clean Au(111), reaction SiH2Cl2 → SiH2Cl* + Cl* (dissociative adsorption), lateral cell area of 1.16 nm² by transition-state theory on rev-vdW-DF2//r²SCAN+rVV10 (remark: r2SCAN+rVV10 missed its lab check on barriers; a lower path may exist) -> common logarithm of the rate constant in s⁻¹ for the adsorbed reactant to cross the barrier at 300 °C 1.8, common logarithm of the rate constant in s⁻¹ for the adsorbed reactant to cross the barrier at 400 °C 3.3
bare RuAl (110) substrate, N atom (in C8H24N4Ta; bonded to 2 C and Ta; N-C 1.45 to 1.46 Å, N-Ta 2.01 Å) of reacted Ta(NMe2)5 (split into C8H24N4Ta (on Al and Ru), C2H5N (on Al and Ru) and H (on Ru)), coverage 1.00 × 10¹⁴ cm⁻² by RPBE ΔSCF on r²SCAN+rVV10 geometries (remark: not checked against measurements; other products may be lower) -> core-level N 1s binding-energy shift (relative to N bonded to 2 C and Ta in gaseous Ta(NMe2)5, a mean over 5 such atoms, after adding the adsorbate-free surface's work function) 0.13 eV
decomposition of surface-bound AlH(CH₂CHCH₂) to surface-bound AlH and CH₂CHCH₂ on aluminum-terminated Ni₂Al₃(101̄1) by harmonic transition-state theory on RPBE//rev-vdW-DF2 (remark: the saddle has no imaginary mode on a rigid slab; the barrier may be too low, as DFT didn't follow the whole path; the barrier may be far too high, as the path may not begin at the reactant's lowest pose) -> log10 of the forward rate coefficient in s⁻¹ at 200 °C 7.1, log10 of the forward rate coefficient in s⁻¹ at 300 °C 8.4, log10 of the forward rate coefficient in s⁻¹ at 400 °C 9.2, lg(k_rev/s⁻¹) at 300 °C, site-normalised, unit coverages 5.0
otherwise H-covered Ge(001)-2×1, reaction AsCl3(g) → AsCl2* + Cl* (dissociative adsorption) at the two atoms of one dimer (bare Ge and bare Ge), 2.56 nm² cell by transition-state theory on HSE06-D3(BJ)//r²SCAN+rVV10 with a ωB97M-V cluster correction (remark: r2SCAN+rVV10 missed its lab check on barriers; a barrierless path may exist) -> lg(r/s⁻¹) per free surface site, gas → TS, 1 Torr, 300 °C 4.3, lg(r/s⁻¹) per free surface site, gas → TS, 1 Torr, 400 °C 3.9, lg(r/s⁻¹) per free surface site, gas → TS, 1 Torr, 500 °C 3.5, common logarithm of the rate constant in s⁻¹ for the adsorbed reactant to cross the barrier at 300 °C 11.0, common logarithm of the rate constant in s⁻¹ for the adsorbed reactant to cross the barrier at 400 °C 11.2, common logarithm of the rate constant in s⁻¹ for the adsorbed reactant to cross the barrier at 500 °C 11.4
2H-WSe2 [P63/mmc], Re on W's site next to interstitial H, 2H polytype, at the measured lattice, charge +1, C2v symmetry, atom: the defect's H, with 2 W and 1 Re as neighbours by r2SCAN -> on-site force constant along the stiffest axis (all other atoms fixed) 7.55 eV/Å², on-site IFC (intermediate axis, other atoms fixed) 4.76 eV/Å², smallest eigenvalue of the on-site force-constant matrix with all other atoms held fixed 2.65 eV/Å², EZP(H) − EZP(D) in the harmonic approximation 62 meV
polar orthorhombic (Pca21) Hf0.5Zr0.5O2 with Be on 3.12% of the cation sites and compensating vacancies on 1.56% of the O sites, clamped to the polar phase's (001) plane at 0% biaxial strain, in its own lowest orientation, one quasi-random Zr16Hf15BeO63 cell by HSE06 on r²SCAN+rVV10 geometries (remark: not checked against measurements) -> film energy relative to the polar orthorhombic phase (Pca2_1) film 0.0 meV per formula unit
N on Si's site with added H near the interface of nitrided SiO2 on Si(001), 2.6 Å into the Si from interface 1 by r2SCAN (remark: one site in one model; the passivant doesn't stay bonded at the defect; this method missed its lab check) -> Si-H bond length, charge state 0 1.469 Å, harmonic Si-H stretch frequency at charge 0 2322 cm⁻¹, anharmonic ν(Si-H), q = 0 2259 cm⁻¹, harmonic Si-D stretch wavenumber at charge state 0 1670 cm⁻¹, anharmonic Si-D LVM wavenumber, q = 0 1638 cm⁻¹
rhombohedral lanthanum aluminum oxide [R3̄c, rhombohedral], O vacancy neighboring an O vacancy, charge +2, atom: Al with 5 O at 1.80 to 1.87 Å, 2.0 Å from the defect by HSE06 ΔSCF on r²SCAN geometries (remark: such values missed their lab check, which had only other elements) -> Al 2p core-level shift (CLS) referenced to the ideal bulk crystal 0.14 eV
amorphous In-Ga-Zn oxide (In:Ga:Zn = 2:1:1), In atom (bonded to 6 O; 2.03 Å from the defect) at an O vacancy (charge +2; the missing O was bonded to 2 In and 1 Ga; nearest metals In at 2.0 Å, In at 2.3 Å, Ga at 2.5 Å, In at 3.1 Å and In at 3.4 Å) by r2SCAN (remark: not checked against measurements; a learned potential made the glass; includes a lasting rearrangement of the glass; without the cell's charged background, about 0.2 eV higher per unit of positive charge; with the core hole its sign may differ) -> initial-state In 1s core-level shift (CLS) from the mean In binding energy in the defect-free film 0.28 eV, initial-state ΔBE(In 1s) vs. the same atom without the defect 0.40 eV
hexagonal gallium mononitride, Mn replacing Ga, charge state +2, 2 unpaired electrons, free-carrier scattering neglected, defect concentration 1 × 10²⁰ cm⁻³ by PBEsol (partly with r²SCAN force constants) + T-matrix and Boltzmann transport (remark: the same calculation in r2SCAN missed its lab check on dopants that give free carriers; leaves out scattering by the defect's spin or reorientation; the change in the bonds probably reaches beyond the atoms calculated; from a small supercell, whose images affect the defect strongly) -> average phonon-defect relaxation rate 1/τ at 1 THz, mass mismatch only 0.0022 ns⁻¹, average phonon-defect relaxation rate 1/τ at 1.5 THz, mass mismatch only 0.011 ns⁻¹, average phonon-defect relaxation rate 1/τ at 2 THz, mass mismatch only 0.037 ns⁻¹, average phonon-defect relaxation rate 1/τ at 3 THz, mass mismatch only 0.22 ns⁻¹, average phonon-defect relaxation rate 1/τ at 4 THz, mass mismatch only 1.2 ns⁻¹, average phonon-defect relaxation rate 1/τ at 6 THz, mass mismatch only 7.1 ns⁻¹
gaseous Re(OH)3, name: trihydroxorhenium by binary-encounter-Bethe (BEB) theory on G0W0 levels//ωB97X-D3(BJ) (remark: not checked against measurements) -> rate coefficient for ionization by electron impact (Maxwell–Boltzmann distribution, k_BT_e = 2 eV) 8.1e-16 m³/s, rate coefficient for ionization by electron impact (Maxwell–Boltzmann distribution, k_BT_e = 3 eV) 4.5e-15 m³/s, rate coefficient for ionization by electron impact (Maxwell–Boltzmann distribution, k_BT_e = 5 eV) 2.2e-14 m³/s, rate coefficient for ionization by electron impact (Maxwell–Boltzmann distribution, k_BT_e = 10 eV) 9.5e-14 m³/s
the reactant complex of the gas-phase reaction Mo(N(CH3)2)4 + cyclo[NHSiH2NHSiH2] → Mo(cyclo[NSiH2NHSiH2])(N(CH3)2)3 + HN(CH3)2, singlet; second reactant: a molecular model of a silazane ring of two Si; surface modeled: silicon nitride by ωB97X-V -> r(N–Si) for the extra bond linking the two reactants 2.01 Å, Mayer bond order of the extra nitrogen–silicon bond connecting the two reactant fragments 0.56, Hirshfeld charge of the first reactant fragment 0.22 e
amorphous Si₄O₅N₂ with one added Ge atom, charge 0 e, most stable site in each amorphous cell, cell-averaged by r2SCAN (remark: a learned potential made the glass) -> QTAIM charge of Ge 0.74 e, total magnetization 0.0 Bohr magnetons
La-doped InGaZnO₄ (R3m, 11.1% of Ga sites substituted, 1.4×10²¹ cm⁻³), crystalline, Ga and Zn in distinct layers, ordered neutral dopants, lattice constants fixed at pristine r2SCAN values, SOC neglected by r2SCAN (remark: the same calculation in HSE06 missed its lab check) -> theoretical ΔEg on doping (host-like band edges) 0.130 eV
breakup of surface-bound SiBrN(CH₃)₂ into surface-bound SiN(CH₃)₂ and Br fragments on (021)-oriented, Si-terminated C49 TiSi₂ (crystal axes chosen so that a < c < b) by harmonic transition-state theory on rev-vdW-DF2 (remark: this method missed its lab check on barriers) -> log10 of the forward rate coefficient in s⁻¹ at 200 °C 9.0, log10 of the forward rate coefficient in s⁻¹ at 300 °C 9.9, log10 of the forward rate coefficient in s⁻¹ at 400 °C 10.5, lg(k_rev/s⁻¹) at 300 °C, site-normalised, unit coverages 3.5
bare amorphous Al2O3, Cl atom (bonded to Si, and to Al of the surface) of intact adsorbed SiH2Cl2, coverage 0.90 per nm² by r²SCAN on r²SCAN+rVV10 geometries (remark: one small patch, and a learned potential made the glass; at best metastable, as a reacted form is lower) -> ground-state QTAIM charge of Cl -0.78 e, QTAIM charge of Cl in the presence of the core hole, including the hole's charge -0.03 e, extra electrons in the adsorbate's Bader volumes with the core hole relative to the ground state (overestimate of charge transfer) 0.11
bare a-InGaZnO₄, etch step *In + *OH + HBr(g) → *In-Br + H2O(g) (HBr turning OH into H2O, with its Br going to In; once the site has reacted with 1 HBr), A = 1.16 nm² per surface cell by ωB97M-V//r²SCAN+rVV10 (remark: not checked against measurements; a higher saddle may lie on the way; one patch of a glass that a learned potential made; other bonds change too; the path doesn't form the gaseous product; the reference surface relaxed to a lower form) -> effective barrier including desorption, defined as the largest rise from any state to a later state 1.38 eV
tetragonal-phase (P4mm) PbTiO₃ (001) capacitor with a SrO-ended SrRuO₃(001) lower electrode and a Pd(001) upper electrode, shorted, 17 cation planes thick, ending in TiO2, cubic perovskite SrRuO3 and fcc Pd strained to fit the film, abrupt single-domain model, polarized toward the top interface by RPBE on r²SCAN+rVV10 geometries (remark: the same calculation in HSE06 missed its lab check; sensitive to spin; a band edge is near the Fermi level in r2SCAN+rVV10, so carriers may spill into the film) -> electron SBH at the interface on the tail side of the polarization vector 1.17 eV, Schottky barrier for electrons ΦBn (P toward the contact) -0.04 eV, depth of the valence-band maximum below the electrode Fermi level (P away from the interface) 0.48 eV, Schottky barrier for holes ΦBp (P toward the contact) 1.69 eV
wurtzite ZnO [P63mc], N on O's site next to a vacancy of O, charge +1, Cs symmetry, local vibrational mode: the 3rd highest of 3 found about its light atoms, mostly of atoms other than the defect's N, in a phonon gap by r2SCAN -> squared amplitude of the normalized mass-weighted eigenvector on a Zn atom 1.90 Å from the defect N 0.17, fraction of the mode's kinetic energy on a Zn atom 1.93 Å from the defect's N atom (larger fraction of 2 such atoms) 0.17, kinetic energy fraction of the mode localized on the smaller contributor of the 2 Zn neighbors at 1.93 Å from the defect N 0.15, squared amplitude of the normalized mass-weighted eigenvector on a Zn atom 1.87 Å from the defect N 0.14
bare TiN (100) substrate, surface Ti atom (bonded to 5 N, and to Zn of the adsorbate; level with the adsorbate-free surface's top heavy atom; one of 2 alike) beside the adsorbed product of the step ZnEt2 → ZnEt* + Et*, coverage 0.86 × 10¹⁴ cm⁻² by r²SCAN+rVV10 (remark: the product may have lower forms) -> smallest bonded Ti–N distance 2.07 Å, longest Ti–N bond length 2.19 Å, substrate–adsorbate bond distance d(Ti–Zn) 2.56 Å
single Ti atom adsorbed on Pt(111), non-reacted adsorption configuration by r²SCAN+rVV10 (remark: this method missed its lab check; the program warned about an electronic state) -> adatom binding energy Eb, free-atom reference (positive = bound) 6.65 eV
reaction Ni(CH3C(O)CHC(CH2)O)* → Ni* + CH3C(O)CHC(CH2)O* on Ni/Si-terminated NiSi(010) (axes b < a < c) by r²SCAN+rVV10//rev-vdW-DF2 (remark: this method puts whole depositions too far uphill) -> surface reaction energy ΔE, each adsorbate in its own cell -0.96 eV
amorphous In-Zn mixed oxide with a molar In-to-Zn ratio of 2:1, O atom (bonded to 3 In and 1 Zn; 3.97 Å from the defect) at interstitial H (charge -1; as H on metal; nearest metals Zn at 1.8 Å, In at 1.9 Å, Zn at 2.3 Å, Zn at 2.9 Å and In at 3.5 Å) by HSE06 on r²SCAN geometries (remark: such values missed their lab check; a learned potential made the glass; usually not the lowest form at this charge) -> ¹⁷O NMR quadrupolar coupling parameter C_Q 2.59 MHz
rutile TiO2 with 2 Al for Ti and 1 O vacancy in 8 formula units, lowest arrangement found, (101) film strained 50% of the way to the lattice of IrO2, space group P1, the ideal rutile cell's axes by LDA (remark: not checked against measurements; the film keeps a shear from its dopants' order) -> length of lattice vector a 4.532 Å, cell parameter along the b axis 4.472 Å, c-axis lattice constant 2.930 Å
tetragonal moly disilicide (MoSi₂) [I4/mmm, tetragonal], Cd diffusing by the vacancy mechanism, substitutional on the Si site, paired with V_Si by optB86b-vdW on r²SCAN geometries (remark: the same calculation in r2SCAN missed its lab check; may not be converged with the cell's size) -> diffusion activation energy at constant vacancy concentration 0.79 eV
HfZrO4 [Pc], Sr on Hf's site next to Ta on Hf's site, polar orthorhombic phase, Hf and Zr in alternate (001) planes, charge 0, spin 1/2, about C1 symmetry, nucleus: Zr with 7 O at 2.03 to 2.29 Å, 4.01 Å from the atom with the most spin by DD-PBE0 on HSE06 geometries (remark: this charge is never the stable one) -> ⁹¹Zr quadrupole coupling constant CQ 23.1 MHz, N↑ − N↓ in the atom's Voronoi cell 0.009 electrons
the reaction Rh(MeCp)(chd)* → Rh(cyclo[C(CH2)CHCHCHCH])(chd)* + H* on Rh(211) precovered with 7.3 CO per nm², 1.78 nm² cell, chd: 1,3-cyclohexadiene by rev-vdW-DF2 (remark: this method missed its lab check on clean surfaces' barriers; the barrier may be too high, as the path starts above the reactants' lowest state) -> activation energy from the adsorbed reactant 0.35 eV, apparent activation energy relative to the gas-phase reactant -2.04 eV, transition-state energy relative to that on the clean surface, both referenced to the gas phase 0.64 eV
addition reaction WO₂Cl₂ + HBr → WO(OH)BrCl₂ in the gas phase by transition-state theory with Eckart tunneling on PBE0-D3(BJ)//ωB97X-D3(BJ) (remark: not checked against measurements; part of the path wasn't followed, so the barrier may be higher; may be far slower at low pressure) -> log10 rate constant (cm3 molecule-1 s-1, 100 °C, high-P limit) -16.9, log10 rate constant (cm3 molecule-1 s-1, 200 °C, high-P limit) -16.3, log10 rate constant (cm3 molecule-1 s-1, 300 °C, high-P limit) -15.8, log10 rate constant (cm3 molecule-1 s-1, 400 °C, high-P limit) -15.4
hexagonal titanium diboride (TiB₂) [P6/mmm, hexagonal], Rh in solid solution, chemical potentials bounded by the elemental phases or spontaneous vacancy formation, competing compounds not considered by RPBE on r²SCAN geometries (remark: the same calculation in r2SCAN missed its lab check; may not be converged with the cell's size; this route is in doubt) -> equilibrium activation energy for diffusion by the Ti vacancy mechanism, relative to its most stable site (Ti-rich limit) 9.76 eV, activation energy for Ti-vacancy-mediated diffusion at equilibrium under B-rich conditions, referenced to the most stable site 6.40 eV
zero-bias (short-circuit) capacitor with Ir(110) contacts on both sides of a P21/c Hf₀.₅Zr₀.₅O₂(001) layer, 8 cation planes thick, ordered alloy, clamped to the polar phase's lattice, twofold axis a along the polar phase's long axis, fcc Ir strained to fit the film, abrupt single-domain model, at the wider of its two interfaces by r²SCAN+rVV10 (remark: not checked against measurements) -> density of atomic contacts across the interface between film-side Zr and electrode-side Ir 7.6 per nm², shortest contact distance between film Zr and electrode Ir atoms 3.04 Å, average Zr(film)–Ir(electrode) contact distance 3.25 Å
gas-phase dissociation Sc(NH2)(OiPr)2 → Sc(NH2)(OiPr) + OiPr by r²SCAN-D4//ωB97X-D3(BJ) (remark: not checked against measurements) -> bond dissociation energy (BDE) at 0 K 4.90 eV
amorphous In-Zn mixed oxide with a molar In-to-Zn ratio of 1:5, O atom (bonded to 4 Zn; 3.76 Å from the defect) at interstitial H (charge -1; as a hydroxyl; nearest metals Zn at 2.4 Å, Zn at 2.4 Å, Zn at 2.4 Å, Zn at 2.6 Å and Zn at 2.7 Å) by LAK on r²SCAN geometries (remark: such values missed their lab check; a learned potential made the glass; metals trap two of the electrons, and in HSE06 such forms are almost never as stable as charge +1; includes a lasting rearrangement of the glass) -> ¹⁷O NMR quadrupolar coupling parameter C_Q -1.53 MHz